Simulation summary

According to PBEsol on HSE06 geometries, interstitial Ag in wurtzite GaN (space group P63mc) (charge +2, spin 1/2, about Cs symmetry, nucleus: Ga with 4 N at 1.90 to 2.01 Å and 1 Ag at 2.57 Å, 2.01 Å from the atom with the most spin, mean of 2 alike) (remark: the isotropic part lacks core polarization) has a Fermi contact term for ⁶⁹Ga of -52.6 MHz and an axial hyperfine coupling constant b of ⁶⁹Ga (with A∥ = a + 2b) of -1.76 MHz.